Simulation summary

r2SCAN meta-GGA predicts that Li2RhGe2 (lithium rhodium germanide) in R-3m, rhombohedral has a Drude plasma frequency of 5.87 eV, an rms electron group velocity at EF of 8.52 ×10⁵ m/s, a resistivity–mean free path product (ρλ) of 12.9 ×10⁻¹⁶ Ω m², a lowest Drude plasma frequency of 5.38 eV, an ωp,max of 6.10 eV and a resistivity scaling figure of merit ρλ for the best axis of 12.1 ×10⁻¹⁶ Ω m².

r2SCAN meta-GGA gives LaCuGe (lanthanum copper germanide) in P-6m2, hexagonal a Drude plasma frequency of 2.42 eV, an rms electron group velocity at EF of 3.31 ×10⁵ m/s, a resistivity–mean free path product (ρλ) of 34.0 ×10⁻¹⁶ Ω m², a lowest Drude plasma frequency of 1.76 eV, an ωp,max of 2.69 eV and a resistivity scaling figure of merit ρλ for the best axis of 31.0 ×10⁻¹⁶ Ω m².

r2SCAN meta-GGA gives Y8S7 (yttrium sulfide) in Fm-3m, cubic a Drude plasma frequency of 3.14 eV, an rms electron group velocity at EF of 3.79 ×10⁵ m/s and a resistivity–mean free path product (ρλ) of 21.7 ×10⁻¹⁶ Ω m².

r2SCAN+U gives Ba2FeCmO6 in Fm-3m a Drude plasma frequency of 2.23 eV, an rms electron group velocity at EF of 3.76 ×10⁵ m/s, a resistivity–mean free path product (ρλ) of 41.3 ×10⁻¹⁶ Ω m² and a spin polarisation of the current of 100 %.